* Cu6Zn3Ge [P21/m]: DFT (r2SCAN) electron occupation of the 3d subshell per copper atom 9.8, barycentre of the filled part of the Cu 3d band referenced to the Fermi energy -3.43 eV, electron occupation of the 3d subshell per zinc atom 10, barycentre of the filled part of the Zn 3d band referenced to the Fermi energy -7.85 eV, electron occupation of the 4s subshell per germanium atom 1.6, barycentre of the filled part of the Ge 4s band referenced to the Fermi energy -8.92 eV
* KLuP2S6 [P-1]: DFT (r2SCAN) density-of-states mass of conduction electrons 2.4 mₑ, electron effective density of states (Nc) at 300 K 9.1e+19 cm⁻³, energy separation to the next conduction band 0.32 eV, hole mass 2.0 mₑ, mdh* 3.7 mₑ, hole effective density of states (Nv) at 300 K 1.8e+20 cm⁻³
* LaAuZn4 [Cmcm]: DFT (r2SCAN) bare Drude plasma energy 4.20 eV, lowest of the three principal unscreened plasma energies 3.81 eV, energy of the lowest-lying plasmon 11.70 eV, plasmonic quality factor −ε1/ε2 at 633 nm 0.88, solar-weighted absorptance of an optically thick sample 30 %, T_vis of a 10 nm film 29 %
* Sr5PbO6 [C2/m]: DFT (r2SCAN) hole effective mass at 2° from [10−1] 0.98 mₑ, hole effective mass at 2° from [101] 7.8 mₑ, hole effective mass along b 19 mₑ
* SrLaGa [Pnma]: DFT (r2SCAN) resistivity × MFP, worst axis 883 ×10⁻¹⁶ Ω m²
* Sr2Rh4GeAs3 [P-4m2]: DFT (r2SCAN) electron occupation of the 4s subshell per arsenic atom 1.6, barycentre of the filled part of the As 4s band referenced to the Fermi energy -11.90 eV, electron occupation of the 4p subshell per arsenic atom 3.7, barycentre of the filled part of the As 4p band referenced to the Fermi energy -4.16 eV
* Na2Ba3Cr4F20 [P21/c]: r²SCAN+U net magnetization 0.4 μB/atom
* LiBF4·H2O [Pnna]: DFT (r2SCAN) average volume of lithium atoms by Bader partitioning 3.0 Å3, average volume of hydrogen atoms by Bader partitioning 2.1 Å3, average volume of boron atoms by Bader partitioning 1.0 Å3, average volume of oxygen atoms by Bader partitioning 16.3 Å3, average volume of fluorine atoms by Bader partitioning 14.9 Å3